compound & system & theory & remark & result \\
\hline
monolayer SnS2 on a polar monolayer of CuInP2Se6 & √3×√3 on 1×1 cells, rotated by 30°, the polar layer strained to fit, as the polar layer's dipole switches from away from SnS2 to toward it & optB86b-vdW & not checked against measurements; sensitive to the choice of valence shells & area-normalised change in total energy -0.60 meV/Å² \\
vertical heterostructure of one GaS monolayer on one polar α-In2Se3-type Ga2Te3 monolayer & 2×2 on √3×√3 cells, rotated by 30°, the polar layer strained to fit, as the polar layer's dipole switches from away from GaS to toward it & rev-vdW-DF2 & not checked against measurements; sensitive to the choice of valence shells & area-normalised change in total energy 0.69 meV/Å² \\
vertical heterostructure of one GaSe monolayer on one polar α-In2Se3-type Ga2Se3 monolayer & 1×1 on 1×1 cells, the polar layer strained to fit, as the polar layer's dipole switches from away from GaSe to toward it & optB86b-vdW & not checked against measurements; sensitive to the choice of valence shells & area-normalised change in total energy 0.95 meV/Å² \\
single-layer ZrSe2 stacked on polar single-layer CuBiP2Se6 & √3×√3 on 1×1 cells, rotated by 30°, the polar layer strained to fit, as the polar layer's dipole switches from away from ZrSe2 to toward it & rev-vdW-DF2 & not checked against measurements; sensitive to the choice of valence shells & area-normalised change in total energy -0.21 meV/Å² \\
Bi2Se3 monolayer on a polar α-In2Se3 monolayer & 1×1 on 1×1 cells, the polar layer strained to fit, as the polar layer's dipole switches from away from Bi2Se3 to toward it & rev-vdW-DF2 & not checked against measurements; sensitive to the choice of valence shells & area-normalised change in total energy 1.67 meV/Å² \\
vertical heterostructure of one SnSe2 monolayer on one polar α-In2Se3-type In2S3 monolayer & 1×1 on 1×1 cells, the polar layer strained to fit, as the polar layer's dipole switches from away from SnSe2 to toward it & optB86b-vdW & not checked against measurements; sensitive to the choice of valence shells & area-normalised change in total energy 0.90 meV/Å² \\
polar α-In2Se3-type monolayer Ga2S3 carrying a GaSe-type AlS monolayer on top & 1×1 on 1×1 cells, the polar layer strained to fit, as the polar layer's dipole switches from away from GaSe-type AlS to toward it & optB86b-vdW & not checked against measurements & area-normalised change in total energy 0.50 meV/Å²; variation of the out-of-plane electrostatic potential step Δφ (upper vacuum minus lower vacuum) 2.859 V; change in the conduction band offset (GaSe-type AlS's edge minus the polar layer's) -1.482 eV; change in the mean electrostatic potential at GaSe-type AlS's atoms relative to the polar layer's 1.403 V \\